Computed values

- Fe$_{17}$Y$_2$ (R$\bar{3}$m): HSE net magnetization 2.30 μB/atom [lab value: saturation moment per atom = 1.79 μB (Th2Zn17 type)]
- Sc3CoAg2 (P4/mmm), on the lattice of Sc3CoCu2: r²SCAN DOS near E$_F$ (about ±0.2 eV) 0.705 states/eV per atom
- rock-salt InSb (Fm$\bar{3}$m): TM DOS near E$_F$ (about ±0.2 eV) 0.611 states/eV per atom, mean Fermi speed 9.893 10⁵ m/s
- Nb$_2$CaSrO$_6$ (Pmn2$_1$), ε_[010] = +1.5%, uniaxial: r²SCAN length of lattice vector a 7.959 Å, unit cell dimension b 5.755 Å, cell length c 5.576 Å, crystal density 5.325 g/cm3, mean nearest-neighbour distance 2.124 Å, minimum first-shell coordination distance d$_{min}$ of Sr 2.540 Å
- ZnAg$_2$SiS$_4$ (I$\bar{4}$): PET-MAD-S 1.6 (machine-learned potential) elastic modulus C$_{44}$ 15.25 GPa, VRH Poisson's ratio 0.390, polycrystalline longitudinal sound velocity 4.348 km s⁻¹, polycrystalline shear wave velocity 1.848 km s⁻¹, Debye temperature derived from elastic moduli 226.1 K
- Sn$_2$Mn$_2$Ba (I4/mmm): MACE-MPA-0 (machine-learned potential) mean atomic volume 26.3 Å³/atom
- Ga$_2$Ni$_4$FeMn (P4/mmm), ε_[001] = +3%, uniaxial: HSE (remark: doubtful: it relaxed to a cell whose proportions differ from the given one's by over 8%) mean atomic volume 12.2 Å³/atom
- In$_3$ZnAu$_2$ (Pn$\bar{3}$m): GGA-PBEsol (remark: without LO-TO splitting) ω$_{max}$(Γ) 170 1/cm
- CdPo (F$\bar{4}$3m): SCAN+rVV10 enthalpy of formation -0.21 eV atom⁻¹
- HgAt$_2$ (I$\bar{4}$2d): r2SCAN+rVV10 direction-averaged hole mass m$_h$ (harmonic mean) 0.464 m₀
- CuCaO$_2$ (Cmmm), (010) in-plane biaxial strain of -1.5%: HSE strain energy 4.994 meV atom⁻¹, average in-plane stress (tensile positive) -4.596 GPa
- Re$_2$MnO$_8$ (P$\bar{3}$m1), (0001) in-plane biaxial strain of +1%: HSE (remark: not the ground state) theoretical energy band gap 3.54 eV